Sr₂NiCu (112̄0) (R3m), thickness t = 6.2 Å; r2SCAN; calculated energy gap 0.00 eV